DFT results

Q: What does r²SCAN+rVV10 give for YGaI (space group #164)?
A: The ρ is 5.51 g/cm^3, the E_hull (compound itself excluded from the hull) is -68 meV/atom, the cohesive energy per atom is 4.16 eV atom⁻¹ and the DOS(EF) is 0.21 per eV per atom.

Task: estimate the DFT (r2SCAN) result for Na₂BeCl₄ (space group #7).
Answer: ρ 2.01 g/cm^3 and E_hull (compound itself excluded from the hull) 49 meV/atom

Task: estimate the r²SCAN+rVV10 result for ordered Ge₀.₅Si₀.₅Cl₂ (space group #38).
Answer: ρ 2.26 g/cm^3, E_hull (compound itself excluded from the hull) 206 meV/atom and cohesive energy per atom 3.40 eV atom⁻¹

Task: estimate the DFT (r2SCAN) result for MnCoAl₂ (space group #123).
Answer: ρ 5.62 g/cm^3, E_hull (compound itself excluded from the hull) 20 meV/atom, cohesive energy per atom 4.20 eV atom⁻¹ and DOS(EF) 0.33 per eV per atom

Measurements on PbSe (Fm-3m) find a density of 8.3 g/cm³ (rock salt, 300 K).
Task: estimate the optB88-vdW result for rock-salt PbSe.
Answer: ρ 7.97 g/cm^3

Task: estimate the DFT (r2SCAN) result for Ba₂ZnMoO₆ (space group #225).
Answer: ρ 6.62 g/cm^3, E_hull (compound itself excluded from the hull) -6 meV/atom and cohesive energy per atom 5.41 eV atom⁻¹

Task: estimate the r²SCAN+rVV10 result for Rb₂MgSiSe₄ (space group #70).
Answer: ρ 3.52 g/cm^3, E_hull (compound itself excluded from the hull) 39 meV/atom and cohesive energy per atom 3.58 eV atom⁻¹

Q: What does r²SCAN+rVV10 give for Na₂HgO₂ (space group #139)?
A: The ρ is 6.19 g/cm^3 and the cohesive energy per atom is 2.97 eV atom⁻¹.

When Sn2P2S6 (Pc) is measured, the density is 3.54 g/cm³ (298 K).
Task: estimate the DFT (r2SCAN) result for Sn2P2S6 (space group Pc).
Answer: ρ 3.31 g/cm^3, E_hull (compound itself excluded from the hull) -31 meV/atom and cohesive energy per atom 3.52 eV atom⁻¹

Task: estimate the DFT (r2SCAN) result for YPaC₂ (space group #166).
Answer: ρ 8.54 g/cm^3, cohesive energy per atom 7.01 eV atom⁻¹ and DOS(EF) 0.133 per eV per atom

Task: estimate the DFT (r2SCAN) result for NaTlF₄ (space group #141).
Answer: ρ 6.52 g/cm^3, E_hull (compound itself excluded from the hull) -21 meV/atom and cohesive energy per atom 3.49 eV atom⁻¹

Task: estimate the DFT (r2SCAN) result for CdZnGe₂O₆ (space group #61).
Answer: ρ 5.74 g/cm^3, E_hull (compound itself excluded from the hull) 17 meV/atom and cohesive energy per atom 4.43 eV atom⁻¹